Computed values

formula & system & theory & remark & result \\
\hline
Mo(100) slab with a single Zn-for-Mo substitution at 1.4 Å depth & - & rev-vdW-DF2 & - & h_Zn above the clean-surface top atomic plane -1.24 Å; Δr(Zn) relative to the lattice site 0.20 Å; distance from the zinc atom to its nearest molybdenum neighbor 2.86 Å; atoms-in-molecules (AIM) charge of zinc -0.17 e; maximum relaxation distance of any host atom 0.55 Å \\
γ-TiAl(110) slab with one Zn-for-Al substitution 2.7 Å from its Al-terminated surface & (hkl) based on the 4-atom cell & rev-vdW-DF2 & - & h_Zn above the clean-surface top atomic plane -2.76 Å; Δr(Zn) relative to the lattice site 0.03 Å; distance from the zinc atom to its nearest aluminum neighbor 2.73 Å; distance from the zinc atom to its nearest titanium neighbor 2.84 Å; atoms-in-molecules (AIM) charge of zinc -1.01 e; maximum relaxation distance of any host atom 0.03 Å \\
Cu(110) slab with a single Zn-for-Cu substitution at 2.5 Å depth & - & rev-vdW-DF2 & - & h_Zn above the clean-surface top atomic plane -2.47 Å; Δr(Zn) relative to the lattice site 0.01 Å; distance from the zinc atom to its nearest copper neighbor 2.50 Å; atoms-in-molecules (AIM) charge of zinc 0.24 e; maximum relaxation distance of any host atom 0.03 Å \\
Zn in place of one Ir atom 3.8 Å below the Ir(100) surface & - & rev-vdW-DF2 & the real surface reconstructs, unlike this one & h_Zn above the clean-surface top atomic plane -3.78 Å; Δr(Zn) relative to the lattice site 0.01 Å; distance from the zinc atom to its nearest iridium neighbor 2.73 Å; atoms-in-molecules (AIM) charge of zinc 0.58 e; maximum relaxation distance of any host atom 0.02 Å \\